Computed values

We ran r2SCAN+U on Ca2TiNbO6 (P21/m, No. 11) and found that its VB1–VB2 splitting in the spin channel of the VBM is 0.00 eV.

When LaPt3As (I4mm) is calculated with DFT (r2SCAN), the average QTAIM charge of La is 1.70 e, the average QTAIM charge of Pt is -0.60 e and the average QTAIM charge of As is 0.10 e.